Formula  Space group  Method  Result
TmTiGe  P4/nmm, No. 129  r2SCAN  NN Ti–Ge separation 2.75 Å; NN Tm–Ge separation 2.93 Å
CoF₂  Pbcn, No. 60  r2SCAN+U  NN Co–F separation 2.03 Å
KNiUTe₃  Cmcm, No. 63  r2SCAN+rVV10  NN Ni–Te separation 2.58 Å; NN U–Te separation 3.01 Å; NN K–Te separation 3.49 Å
Sr₂Pd₄ZnGe₃  P-4m2, No. 115  r2SCAN  NN Pd–Ge separation 2.52 Å; NN Pd–Zn separation 2.55 Å; NN Sr–Zn separation 3.35 Å
LiSc3S4  Cmmm  r2SCAN  NN Li–S separation 2.58 Å; NN Sc–S separation 2.60 Å
Cs2KCrCl6  Fm-3m  r2SCAN+U+rVV10  NN Cr–Cl separation 2.35 Å; NN K–Cl separation 2.93 Å; NN Cs–Cl separation 3.75 Å
BaLa₂Ga₆  P6/mmm, No. 191  r2SCAN  first-neighbor distance r(Ga–Ga) 2.44 Å; NN La–Ga separation 3.41 Å; NN Ba–Ga separation 3.45 Å
Ca₂AlO₃Cl  P4/nmm, No. 129  r2SCAN+rVV10  NN Al–O separation 1.79 Å; NN Ca–O separation 2.25 Å; NN Ca–Cl separation 2.85 Å
C2H8ClN5O  P-1  r2SCAN+rVV10  NN H–O separation 0.98 Å; NN H–N separation 1.02 Å; NN C–H separation 1.08 Å; NN C–N separation 1.30 Å; NN H–Cl separation 2.09 Å
AgCuPSe₄  I-4, No. 82  r2SCAN+rVV10  NN P–Se separation 2.22 Å; NN Cu–Se separation 2.36 Å; NN Ag–Se separation 2.61 Å
Ca₂Ni₃PdSb₄  P-4m2, No. 115  r2SCAN  NN Ni–Sb separation 2.48 Å; NN Pd–Sb separation 2.63 Å; NN Ca–Ni separation 3.33 Å
Ir₂VAl  P4/mmm, No. 123  r2SCAN  NN Ir–Al separation 2.59 Å; NN Ir–V separation 2.66 Å
RbErP₂O₇  P2₁/c, No. 14  r2SCAN  NN P–O separation 1.50 Å; NN Er–O separation 2.17 Å; NN Rb–O separation 2.95 Å
Mg₃Ir₄Si  I4/mmm, No. 139  r2SCAN  NN Ir–Si separation 2.58 Å; NN Mg–Ir separation 2.58 Å
SrCa₂Al₉  R-3m, No. 166  r2SCAN  first-neighbor distance r(Al–Al) 2.72 Å; NN Ca–Al separation 3.26 Å; NN Sr–Al separation 3.29 Å
LiMnP₄O₁₂  P1, No. 1  r2SCAN+U  NN P–O separation 1.46 Å; NN Li–O separation 1.82 Å; NN Mn–O separation 1.90 Å